Mg₂ZrIn (P4/mmm, No. 123) / GGA-PBEsol / lowest optical phonon frequency at Γ (imaginary shown as negative): 130.5 cm-1 / phonon-limited basal-plane resistivity at 300 K: 16.33 micro-ohm cm / c-axis ρe-ph at 300 K: 17.96 micro-ohm cm / dimensionless electron–phonon coupling λel-ph: 0.187 / mean free path of electrons at 300 K: 11.80 nm
Fe2Pd (Fd-3m) / GGA-PBEsol / volume: 12 A^3/atom
SrCaBi₂O₆ (R3, No. 146) / revPBE0 / volume: 16 A^3/atom
Al₃InP₃Sb (Pmm2, No. 25) / r²SCAN / highest zone-center phonon frequency of the computed cell: 438.7 cm-1 / ΔE_mix vs. Pmm2 In₄P₃Sb and Pmm2 Al₄P₃Sb: 6.639 meV per atom
PtPd5 (Cmmm) / r²SCAN / Debye characteristic temperature from elastic data: 250.8 K
NaSnGaF₆ (P3, No. 143) / HSE06+BSE / binding energy of the lowest Q = 0 exciton: 1.085 eV / lowest bright exciton energy: 4.553 eV / 589 nm refractive index with excitonic contributions included: 1.814
In₂Al₅As₅P₂ (R3m, No. 160) / r²SCAN / directional harmonic mean hole mass ⟨1/mh*⟩⁻¹: 0.320 m_0
Ba2AgAuAs2 (P-6m2) / vdW-DF-C09 / volume: 27 A^3/atom
K2CdGeTe4 (I-4) / r²SCAN / directional harmonic mean hole mass ⟨1/mh*⟩⁻¹: 0.572 m_0
YAl₂ (yttrium dialuminide) (P6/mmm, No. 191), biaxially strained by +2% in the (0001) plane, cell otherwise fixed / MACE-MPA-0 (machine-learned potential) (remark: without LO-TO splitting) / ω_max(Γ): 304 cm-1
K₂MgZn₂Se₄ (C2/m, No. 12) / GGA-PBEsol (remark: doubtful) / directional harmonic mean hole mass ⟨1/mh*⟩⁻¹: 0.933 m_0
V7Cu (Im-3m) / MACE-MPA-0 (machine-learned potential) / speed of sound (longitudinal, polycrystalline): 5.903 km s⁻¹ / isotropic aggregate VS: 2.746 km s⁻¹ / Debye characteristic temperature from elastic data: 390.9 K